Compound & System & Theory & Remark & Result \\
\hline
heavily boron-doped silicon (Fd-3m, 3.12% of sites substituted, 1.5×10²¹ cm⁻³) & non-SOC calculation, ordered array of neutral impurities, host at its undoped r2SCAN lattice constants & TASK on r²SCAN geometries & not checked against measurements & shift of the valence band edge on doping (aligned at the host's cores) 0.168 eV; spectral weight kept by the valence band edge 99 %; share of the valence band edge on B 4.3 %; shift of the conduction band edge on doping (aligned at the host's cores) 0.146 eV; spectral weight kept by the conduction band edge 99 %; share of the conduction band edge on B 1.3 % \\
tungsten-doped R3m InGaZnO$_4$ with a dopant concentration of 3.1×10²¹ cm⁻³ (25% of the gallium sites) & non-SOC calculation, crystal with distinct Ga and Zn layers, ordered array of charge-neutral dopants, local symmetry C$_s$, undoped lattice constants from r2SCAN & HSE06 on r²SCAN geometries & not checked against measurements; another form is close in energy, and other methods may prefer it; dopant states pin the Fermi level, so the carrier count is an estimate & shift of the valence band edge on doping (aligned at the host's cores) -0.071 eV; spectral weight kept by the valence band edge 92 %; share of the valence band edge on W 1.0 %; spin splitting of the valence band edge (minority minus majority) 0.074 eV; shift of the conduction band edge on doping (aligned at the host's cores) -0.244 eV; spectral weight kept by the conduction band edge 61 % \\
2H-MoSe2 (P63/mmc) with Re on 3.12% of the Mo sites (5.0×10²⁰ cm⁻³) & bulk layered crystal, periodic array of neutral dopants, at the undoped r2SCAN+rVV10 lattice, no spin-orbit coupling & TASK on r²SCAN+rVV10 geometries & not checked against measurements; its carriers are neither clearly free nor bound & shift of the valence band edge on doping (aligned at the host's cores) -0.027 eV; spectral weight kept by the valence band edge 99 %; share of the valence band edge on Re 1.7 %; spin splitting of the valence band edge (minority minus majority) 0.023 eV \\
P-4m2 phase of Si$_3$Ge in which nitrogen substitutes for 4.17% of the silicon atoms (1.5×10²¹ dopants per cm³) & ordered alloy, periodic array of neutral dopants, site beside 4 Si, at the undoped r2SCAN lattice, site symmetry m, no spin-orbit coupling & r2SCAN & not checked against measurements; another form is close in energy, and other methods may prefer it & shift of the valence band edge on doping (aligned at the host's cores) -0.076 eV; spectral weight kept by the valence band edge 78 %; share of the valence band edge on N 3.4 %; spin splitting of the valence band edge (minority minus majority) -0.040 eV; shift of the conduction band edge on doping (aligned at the host's cores) 0.017 eV; spectral weight kept by the conduction band edge 93 % \\
heavily doped Ge (Fd-3m) with Si substituting for 0.781% of the host atoms (3.4×10²⁰ cm⁻³) & neutral dopants on a regular lattice, r2SCAN cell of the dopant-free crystal, SOC off, L valley used for the CBM & HSE06 on r²SCAN geometries & not checked against measurements & shift of the valence band edge on doping (aligned at the host's cores) -0.005 eV; spectral weight kept by the valence band edge 100 %; share of the valence band edge on Si 0.5 %; shift of the conduction band edge on doping (aligned at the host's cores) 0.001 eV; spectral weight kept by the conduction band edge 100 %; share of the conduction band edge on Si 0.7 % \\
3C-SiC crystal (F-43m) with 1.8×10²¹ indium atoms per cubic centimeter incorporated on 3.7% of its carbon sites & non-SOC calculation, ordered array of neutral impurities, host at its undoped r2SCAN lattice constants & TASK on r²SCAN geometries & not checked against measurements & shift of the valence band edge on doping (aligned at the host's cores) -0.260 eV; spectral weight kept by the valence band edge 79 %; share of the valence band edge on In 0.9 %; spin splitting of the valence band edge (minority minus majority) 0.013 eV; shift of the conduction band edge on doping (aligned at the host's cores) -0.014 eV; spectral weight kept by the conduction band edge 89 % \\
Ge (Fd-3m) with As on 1.56% of the Ge sites (6.8×10²⁰ cm⁻³) & periodic array of neutral dopants, at the undoped r2SCAN lattice, no spin-orbit coupling, conduction band edge taken at L & r2SCAN & not checked against measurements & shift of the valence band edge on doping (aligned at the host's cores) -0.062 eV; spectral weight kept by the valence band edge 99 %; share of the valence band edge on As 1.4 %; shift of the conduction band edge on doping (aligned at the host's cores) -0.084 eV; spectral weight kept by the conduction band edge 97 %; share of the conduction band edge on As 1.8 % \\
2H-MoSe2 (P63/mmc) with Br on 1.56% of the Se sites (5.0×10²⁰ cm⁻³) & bulk layered crystal, periodic array of neutral dopants, at the undoped r2SCAN+rVV10 lattice, no spin-orbit coupling & r²SCAN on r²SCAN+rVV10 geometries & not checked against measurements & shift of the valence band edge on doping (aligned at the host's cores) -0.019 eV; spectral weight kept by the valence band edge 99 %; share of the valence band edge on Br 0.1 %; shift of the conduction band edge on doping (aligned at the host's cores) -0.083 eV; spectral weight kept by the conduction band edge 58 %; share of the conduction band edge on Br 2.9 % \\
ZnO (hexagonal, P63mc) with 2.78% Nb occupancy on the Zn site (1.2×10²¹ cm⁻³) & periodic array of neutral dopants, at the undoped r2SCAN lattice, site symmetry m, no spin-orbit coupling & LAK on r²SCAN geometries & not checked against measurements; another form is close in energy, and other methods may prefer it & shift of the valence band edge on doping (aligned at the host's cores) -0.027 eV; spectral weight kept by the valence band edge 86 %; share of the valence band edge on Nb 0.1 %; spin splitting of the valence band edge (minority minus majority) 0.004 eV; shift of the conduction band edge on doping (aligned at the host's cores) 0.008 eV; spectral weight kept by the conduction band edge 97 % \\
3C-SiC crystal (F-43m) with 1.8×10²¹ tellurium atoms per cubic centimeter incorporated on 3.7% of its silicon sites & neutral dopants in a periodic supercell, lattice constants fixed at the undoped r2SCAN values, -43m site symmetry, without SOC & HSE06 on r²SCAN geometries & not checked against measurements; another form is close in energy, and other methods may prefer it & shift of the valence band edge on doping (aligned at the host's cores) -0.112 eV; spectral weight kept by the valence band edge 98 %; share of the valence band edge on Te 1.0 %; shift of the conduction band edge on doping (aligned at the host's cores) -0.313 eV; spectral weight kept by the conduction band edge 98 %; share of the conduction band edge on Te 13 % \\
fluorine-doped R3m InGaZnO$_4$ with a dopant concentration of 3.1×10²¹ cm⁻³ (6.25% of the oxygen sites) & crystal with Ga and Zn in separate layers, periodic array of neutral dopants, site beside 1 Ga and 3 Zn, at the undoped r2SCAN lattice, site symmetry 3m, no spin-orbit coupling & r2SCAN & not checked against measurements; another form is close in energy, and other methods may prefer it & shift of the valence band edge on doping (aligned at the host's cores) -0.276 eV; spectral weight kept by the valence band edge 70 %; share of the valence band edge on F 0.9 %; shift of the conduction band edge on doping (aligned at the host's cores) -0.190 eV; spectral weight kept by the conduction band edge 98 %; share of the conduction band edge on F 0.9 % \\
Pb-substituted SiGe (F-43m, Ge-site dopant fraction 6.25%, dopant concentration 1.5×10²¹ cm⁻³) & ordered alloy phase, periodic dopants in the neutral charge state, undoped r2SCAN lattice vectors, spin-orbit effects omitted & r2SCAN & not checked against measurements & shift of the valence band edge on doping (aligned at the host's cores) 0.089 eV; spectral weight kept by the valence band edge 95 %; share of the valence band edge on Pb 6.4 %; shift of the conduction band edge on doping (aligned at the host's cores) -0.001 eV; spectral weight kept by the conduction band edge 97 %; share of the conduction band edge on Pb 4.7 % \\
B-doped β-Ga$_2$O$_3$ (C2/m, 8.33% of Ga sites substituted, 3.2×10²¹ cm⁻³) & dopants: neutral and periodic, site neighbors: 4 O, lattice: undoped r2SCAN, SOC: off & HSE06 on r²SCAN geometries & not checked against measurements & shift of the valence band edge on doping (aligned at the host's cores) -0.024 eV; spectral weight kept by the valence band edge 77 %; share of the valence band edge on B 0.0 %; shift of the conduction band edge on doping (aligned at the host's cores) 0.134 eV; spectral weight kept by the conduction band edge 94 %; share of the conduction band edge on B 1.0 % \\
Ga-doped SiGe (F-43m, 7.3×10²⁰ cm⁻³, 3.12% of Si sites substituted) & ordered alloy phase, periodic dopants in the neutral charge state, undoped r2SCAN lattice vectors, spin-orbit effects omitted & HSE06 on r²SCAN geometries & not checked against measurements & shift of the valence band edge on doping (aligned at the host's cores) 0.136 eV; spectral weight kept by the valence band edge 96 %; share of the valence band edge on Ga 3.5 %; shift of the conduction band edge on doping (aligned at the host's cores) 0.055 eV; spectral weight kept by the conduction band edge 99 %; share of the conduction band edge on Ga 1.0 % \\
3C-SiC crystal (F-43m) with 1.5×10²¹ bismuth atoms per cubic centimeter incorporated on 3.12% of its silicon sites & non-SOC calculation, ordered array of neutral impurities, host at its undoped r2SCAN lattice constants & LAK on r²SCAN geometries & not checked against measurements & shift of the valence band edge on doping (aligned at the host's cores) -0.051 eV; spectral weight kept by the valence band edge 96 %; share of the valence band edge on Bi 1.9 %; shift of the conduction band edge on doping (aligned at the host's cores) -0.079 eV; spectral weight kept by the conduction band edge 97 %; share of the conduction band edge on Bi 5.2 % \\
O-doped GaAs (F-43m, 3.4×10²⁰ cm⁻³, 1.56% of As sites substituted) & non-SOC calculation, ordered array of neutral impurities, host at its undoped r2SCAN lattice constants & LAK on r²SCAN geometries & not checked against measurements & shift of the valence band edge on doping (aligned at the host's cores) -0.033 eV; spectral weight kept by the valence band edge 96 %; share of the valence band edge on O 0.4 % \\
2H-MoSe2 (P63/mmc) with Cl on 2.08% of the Se sites (6.7×10²⁰ cm⁻³) & bulk layered crystal, periodic array of neutral dopants, at the undoped r2SCAN+rVV10 lattice, no spin-orbit coupling & TASK on r²SCAN+rVV10 geometries & not checked against measurements; its carriers are neither clearly free nor bound & shift of the valence band edge on doping (aligned at the host's cores) -0.023 eV; spectral weight kept by the valence band edge 99 %; share of the valence band edge on Cl 0.2 % \\
InP (F-43m) with Be on 3.12% of the In sites (6.1×10²⁰ cm⁻³) & periodic array of neutral dopants, at the undoped r2SCAN+rVV10 lattice, no spin-orbit coupling & r2SCAN & not checked against measurements & shift of the valence band edge on doping (aligned at the host's cores) 0.036 eV; spectral weight kept by the valence band edge 98 %; share of the valence band edge on Be 0.3 %; shift of the conduction band edge on doping (aligned at the host's cores) 0.048 eV; spectral weight kept by the conduction band edge 100 %; share of the conduction band edge on Be 0.7 % \\
heavily indium-doped silicon (Fd-3m, 3.12% of sites substituted, 1.5×10²¹ cm⁻³) & non-SOC calculation, ordered array of neutral impurities, host at its undoped r2SCAN lattice constants & TASK on r²SCAN geometries & not checked against measurements & shift of the valence band edge on doping (aligned at the host's cores) 0.328 eV; spectral weight kept by the valence band edge 83 %; share of the valence band edge on In 11 %; shift of the conduction band edge on doping (aligned at the host's cores) 0.113 eV; spectral weight kept by the conduction band edge 96 %; share of the conduction band edge on In 3.3 % \\
Al-doped SiGe (F-43m, 8.7×10²⁰ cm⁻³, 3.7% of Ge sites substituted) & ordered alloy phase, periodic dopants in the neutral charge state, undoped r2SCAN lattice vectors, spin-orbit effects omitted & r2SCAN & not checked against measurements & shift of the valence band edge on doping (aligned at the host's cores) 0.121 eV; spectral weight kept by the valence band edge 94 %; share of the valence band edge on Al 2.9 %; shift of the conduction band edge on doping (aligned at the host's cores) 0.061 eV; spectral weight kept by the conduction band edge 99 %; share of the conduction band edge on Al 1.1 % \\
heavily antimony-doped germanium (Fd-3m, 3.12% of sites substituted, 1.4×10²¹ cm⁻³) & neutral dopants on a regular lattice, r2SCAN cell of the dopant-free crystal, SOC off, L valley used for the CBM & HSE06 on r²SCAN geometries & not checked against measurements & shift of the valence band edge on doping (aligned at the host's cores) -0.077 eV; spectral weight kept by the valence band edge 99 %; share of the valence band edge on Sb 4.6 %; shift of the conduction band edge on doping (aligned at the host's cores) -0.080 eV; spectral weight kept by the conduction band edge 99 %; share of the conduction band edge on Sb 4.3 % \\
heavily doped Si (Fd-3m) with As substituting for 1.85% of the host atoms (9.2×10²⁰ cm⁻³) & non-SOC calculation, ordered array of neutral impurities, host at its undoped r2SCAN lattice constants & LAK on r²SCAN geometries & not checked against measurements & shift of the valence band edge on doping (aligned at the host's cores) -0.061 eV; spectral weight kept by the valence band edge 99 %; share of the valence band edge on As 1.6 %; shift of the conduction band edge on doping (aligned at the host's cores) -0.073 eV; spectral weight kept by the conduction band edge 94 %; share of the conduction band edge on As 4.5 % \\
Si$_3$Ge (P-4m2) doped with bismuth to 7.5×10²⁰ cm⁻³ (2.08% of the silicon sites) & ordered alloy, periodic array of neutral dopants, site beside 2 Si and 2 Ge, at the undoped r2SCAN lattice, site symmetry mm2, no spin-orbit coupling & LAK on r²SCAN geometries & not checked against measurements; another form is close in energy, and other methods may prefer it & shift of the valence band edge on doping (aligned at the host's cores) -0.024 eV; spectral weight kept by the valence band edge 98 %; share of the valence band edge on Bi 2.9 %; shift of the conduction band edge on doping (aligned at the host's cores) -0.036 eV; spectral weight kept by the conduction band edge 98 %; share of the conduction band edge on Bi 1.9 % \\
C-doped SiGe (F-43m, 7.3×10²⁰ cm⁻³, 3.12% of Ge sites substituted) & ordered alloy phase, periodic dopants in the neutral charge state, undoped r2SCAN lattice vectors, spin-orbit effects omitted & TASK on r²SCAN geometries & not checked against measurements & shift of the valence band edge on doping (aligned at the host's cores) -0.017 eV; spectral weight kept by the valence band edge 96 %; share of the valence band edge on C 1.2 %; shift of the conduction band edge on doping (aligned at the host's cores) -0.063 eV; spectral weight kept by the conduction band edge 81 %; share of the conduction band edge on C 1.9 % \\
tin-doped 3C-SiC (F-43m) with [Sn_Si] = 4.5×10²⁰ cm⁻³ (0.926% of that sublattice) & non-SOC calculation, ordered array of neutral impurities, host at its undoped r2SCAN lattice constants & LAK on r²SCAN geometries & not checked against measurements & shift of the valence band edge on doping (aligned at the host's cores) 0.007 eV; spectral weight kept by the valence band edge 97 %; share of the valence band edge on Sn 1.1 %; shift of the conduction band edge on doping (aligned at the host's cores) 0.001 eV; spectral weight kept by the conduction band edge 99 %; share of the conduction band edge on Sn 1.3 % \\
Si$_3$Ge (P-4m2) doped with arsenic to 2.5×10²⁰ cm⁻³ (2.08% of the germanium sites) & ordered alloy phase, periodic dopants in the neutral charge state, undoped r2SCAN lattice vectors, spin-orbit effects omitted & r2SCAN & not checked against measurements & shift of the valence band edge on doping (aligned at the host's cores) -0.015 eV; spectral weight kept by the valence band edge 98 %; share of the valence band edge on As 0.3 %; shift of the conduction band edge on doping (aligned at the host's cores) -0.053 eV; spectral weight kept by the conduction band edge 96 %; share of the conduction band edge on As 2.8 % \\
4H-SiC (P63mc) with Al on 2.78% of the Si sites (1.3×10²¹ cm⁻³) & periodic array of neutral dopants, site beside 4 C (hexagonal), at the undoped r2SCAN lattice, site symmetry 3m, no spin-orbit coupling & HSE06 on r²SCAN geometries & not checked against measurements; another form is close in energy, and other methods may prefer it & shift of the valence band edge on doping (aligned at the host's cores) 0.184 eV; spectral weight kept by the valence band edge 89 %; share of the valence band edge on Al 2.5 %; shift of the conduction band edge on doping (aligned at the host's cores) 0.068 eV; spectral weight kept by the conduction band edge 99 %; share of the conduction band edge on Al 0.8 % \\
ZnO (space group P63mc) with 2.08% Ta occupancy of the Zn sites (8.8×10²⁰ Ta atoms per cm³) & neutral dopants in a periodic supercell, lattice constants fixed at the undoped r2SCAN values, 3m site symmetry, without SOC & TASK on r²SCAN geometries & not checked against measurements & shift of the valence band edge on doping (aligned at the host's cores) -0.034 eV; spectral weight kept by the valence band edge 82 %; share of the valence band edge on Ta 0.1 %; shift of the conduction band edge on doping (aligned at the host's cores) 0.537 eV; spectral weight kept by the conduction band edge 61 %; share of the conduction band edge on Ta 1.7 % \\
β-Ga2O3 (C2/m) with Nb on 2.5% of the Ga sites (9.5×10²⁰ cm⁻³) & periodic array of neutral dopants, site beside 6 O, at the undoped r2SCAN lattice, site symmetry m, no spin-orbit coupling & r2SCAN & not checked against measurements; dopant states pin the Fermi level, so the carrier count is an estimate & shift of the valence band edge on doping (aligned at the host's cores) -0.041 eV; spectral weight kept by the valence band edge 97 %; share of the valence band edge on Nb 0.0 %; spin splitting of the valence band edge (minority minus majority) 0.001 eV; shift of the conduction band edge on doping (aligned at the host's cores) 0.055 eV; spectral weight kept by the conduction band edge 85 % \\
B-substituted GaAs (F-43m, Ga-site dopant fraction 6.25%, dopant concentration 1.4×10²¹ cm⁻³) & non-SOC calculation, ordered array of neutral impurities, host at its undoped r2SCAN lattice constants & TASK on r²SCAN geometries & not checked against measurements & shift of the valence band edge on doping (aligned at the host's cores) 0.014 eV; spectral weight kept by the valence band edge 96 %; share of the valence band edge on B 0.9 %; shift of the conduction band edge on doping (aligned at the host's cores) -0.181 eV; spectral weight kept by the conduction band edge 94 %; share of the conduction band edge on B 4.7 % \\
2H-WS$_2$ (space group P63/mmc) with As replacing 1% of the S atoms (3.7×10²⁰ cm⁻³) & layered bulk, periodic dopants (q = 0), undoped r2SCAN+rVV10 cell, w/o SOC & LAK on r²SCAN+rVV10 geometries & not checked against measurements & shift of the valence band edge on doping (aligned at the host's cores) 0.045 eV; spectral weight kept by the valence band edge 98 %; share of the valence band edge on As 1.1 %; shift of the conduction band edge on doping (aligned at the host's cores) 0.013 eV; spectral weight kept by the conduction band edge 99 %; share of the conduction band edge on As 0.2 % \\
2H-WS$_2$ (space group P63/mmc) with Ta replacing 4.17% of the W atoms (7.7×10²⁰ cm⁻³) & layered bulk, periodic dopants (q = 0), undoped r2SCAN+rVV10 cell, w/o SOC & HSE06 on r²SCAN+rVV10 geometries & not checked against measurements & shift of the valence band edge on doping (aligned at the host's cores) 0.129 eV; spectral weight kept by the valence band edge 97 %; share of the valence band edge on Ta 3.0 %; shift of the conduction band edge on doping (aligned at the host's cores) 0.042 eV; spectral weight kept by the conduction band edge 98 %; share of the conduction band edge on Ta 0.6 % \\